First-principles data

When gaseous Mn(tfac)2 (tfac: trifluoroacetylacetonato) is calculated with r2SCAN-D4//PBE0-D3(BJ), the energy of the quartet relative to the sextet is 26.4 kJ/mol.

When gaseous WF is calculated with r2SCAN-D4//PBE0-D3(BJ), the energy of the quartet relative to the sextet is 56.4 kJ/mol.

When gaseous Mn(dmae)2 (dmae: 2-dimethylaminoethoxo) is calculated with ωB97M-V//PBE0-D3(BJ), the energy of the quartet relative to the sextet is 59.9 kJ/mol.